DFT results

With r2SCAN, we obtain for an Al–Al defect pair (Al(Zr)–Al(Zr)) in m-ZrO2 (q = -2) a net Bader charge of one oxygen atom located 1.2 Å from the centre of the defect of -1.42 e, a net Bader charge of one oxygen atom located 2.0 Å from the centre of the defect of -1.39 e, a net Bader charge of one oxygen atom located 2.1 Å from the centre of the defect of -1.40 e, a net Bader charge of one oxygen atom located 2.4 Å from the centre of the defect of -1.38 e, a net Bader charge of one oxygen atom located 2.7 Å from the centre of the defect of -1.46 e and a net Bader charge of one zirconium atom located 2.8 Å from the centre of the defect of 2.64 e.

Calculations on a N–Ta defect pair (N(i)–Ta(Hf)) in monoclinic HfO2 (space group P21/c, no. 14) (charge 0, on the O site with 3 Hf at 2.04 to 2.14 Å, atom: O with 1 N at 1.49 Å, 1 Ta at 2.02 Å and 2 Hf at 2.18 to 2.67 Å, part of the defect) with r2SCAN yield a ground-state Bader charge of O of -0.82 e.

Calculations on a surface O atom (bonded to 4 La; 0.6 Å below the adsorbate-free surface's top heavy atom) beside intact adsorbed pyridine on pristine (0001) facet of hexagonal-phase La2O3 (surface coverage 0.83 nm⁻²) with r2SCAN on r2SCAN+rVV10 geometries yield a ground-state Bader charge of O of -1.36 e.